Simulation summary

Formula  Space group  Theory  Volume [Å³/atom]
intermetallic YHf₂Zr  P6̄m2, #187  PBEsol  23.5